DFT results

When Y on In's site at the intrinsic stacking fault on (111) in InAs (space group F-43m) (charge 0) is calculated with r2SCAN (VASP), the Bader charge on Y at the site closest to the fault plane is 1.8 e, the minimum Y–As separation for the site nearest the fault plane is 2.766 angstrom, the distance of the Y atom from its nominal position when occupying the site nearest the fault plane is 0.05 angstrom, the Bader charge on Y in the bulk-like region far from the fault is 1.8 e, the minimum Y–As distance far from the fault plane is 2.764 angstrom and the off-site shift Δr(Y) at a site remote from the fault is 0.01 angstrom.
We ran r2SCAN+rVV10 on Y adatom on a free-standing 1H-MoSe2 monolayer with a V_Se2 column vacancy (top and bottom Se of the same column missing) (where it lands) and found that its Bader partial charge of yttrium is 1.53 e, its Hirshfeld-partitioned spin magnetization on Y is 0.25 μB, its total spin magnetic moment is 1 μB, its minimum Y–Mo distance is 2.88 angstrom and its minimum Y–Se distance is 3.07 angstrom.
We ran r²SCAN on the H-N pair (H_i–N_O) in C-type Y2O3 (charge 0, atom: Y with 5 O at 2.26 to 2.30 Å, 1 N at 2.31 Å and 1 H at 2.35 Å, 2.3 Å from the defect) and found that its QTAIM atomic charge of Y in the ground state is 2.16 e and its defect-induced change in the Bader charge on yttrium is -0.04 e.
When Y substituting for Ta in amorphous Ta4N5 (mean over sites) is calculated with r²SCAN (remark: a learned potential made the glass), the Bader partial charge of yttrium is 1.88 e, the Y Bader volume is 12.9 Å³, the magnetic moment of Y is 0.0 μB and the nearest-neighbor distance of Y is 2.21 angstrom.
We ran r2SCAN+rVV10 on one Y atom on free-standing monolayer 1T-HfSe2 with one Se vacancy in the upper face (where it lands from below) and found that its Bader partial charge of yttrium is 1.66 e, its minimum Y–Se distance is 2.62 angstrom and its minimum Y–Hf distance is 3.46 angstrom.
When Y_Ga at the (0001) I1 stacking fault in GaN (space group P6_3mc) (charge 0) is calculated with r²SCAN, the Bader charge on Y at the site closest to the fault plane is 1.99 e, the d_min(Y–X) at the site nearest the fault plane, X = any neighboring atom is 2.177 angstrom, the Bader charge on Y in the bulk-like region far from the fault is 2.00 e, the d_NN(Y) far from the fault is 2.178 angstrom and the relaxation volume at a bulk-like site far from the fault plane is 11.5 Å³.
We ran r2SCAN+rVV10 on one Y atom on free-standing monolayer 1H-MoS2 with a 21.8° tilt boundary of pentagons and heptagons, with Mo-Mo bonds (where it lands) and found that its Bader partial charge of yttrium is 1.80 e, its Hirshfeld-partitioned spin magnetization on Y is 0.00 μB, its total spin magnetic moment is 1 μB, its minimum Y–S distance is 2.61 angstrom and its minimum Y–Mo distance is 2.99 angstrom.
We ran r2SCAN+rVV10 on single Y atom on free-standing ML 1H-WS2 with an in-plane S divacancy, both vacancies in the top face at adjacent sites (where it lands from above) and found that its Bader partial charge of yttrium is 1.58 e, its Hirshfeld-partitioned spin magnetization on Y is 0.26 μB, its total spin magnetic moment is 1 μB, its minimum Y–W distance is 2.89 angstrom and its minimum Y–S distance is 2.93 angstrom.
When yttrium on an indium site at a coherent twin boundary (CTB) on (111) in InP (space group F-43m) (a rotation twin, charge 0) is calculated with r2SCAN (VASP), the Bader charge on Y at the site closest to the fault plane is 1.8 e, the minimum Y–P separation for the site nearest the fault plane is 2.686 angstrom, the distance of the Y atom from its nominal position when occupying the site nearest the fault plane is 0.01 angstrom, the Bader charge on Y in the bulk-like region far from the fault is 1.8 e, the minimum Y–P distance far from the fault plane is 2.688 angstrom and the off-site shift Δr(Y) at a site remote from the fault is 0.00 angstrom.
When Y substituting for Ga at the (110) antiphase boundary in GaAs (space group F-43m) (after sliding sideways from the ideal structure, charge 0) is calculated with r2SCAN (VASP), the Bader charge on Y at the site closest to the fault plane is 1.7 e, the minimum Y–As separation for the site nearest the fault plane is 2.684 angstrom, the distance of the Y atom from its nominal position when occupying the site nearest the fault plane is 1.03 angstrom, the Bader charge on Y in the bulk-like region far from the fault is 1.8 e, the minimum Y–As distance far from the fault plane is 2.714 angstrom and the off-site shift Δr(Y) at a site remote from the fault is 0.02 angstrom.
We ran rev-vdW-DF2 on Y adatom on a free-standing 1H-TaS2 monolayer containing a single top-layer S vacancy (where it lands from above) and found that its Bader partial charge of yttrium is 1.50 e, its Hirshfeld-partitioned spin magnetization on Y is 0.00 μB, its total spin magnetic moment is 0 μB, its minimum Y–S distance is 2.59 angstrom and its minimum Y–Ta distance is 3.07 angstrom.
We ran r2SCAN+rVV10 on one Y atom on free-standing monolayer h-BN with a 21.8° tilt boundary of pentagons and heptagons, with B-B bonds (where it lands from above) and found that its Bader partial charge of yttrium is 1.04 e, its Hirshfeld-partitioned spin magnetization on Y is 0.86 μB, its total spin magnetic moment is 1 μB, its minimum Y–B distance is 2.38 angstrom and its minimum Y–N distance is 2.59 angstrom.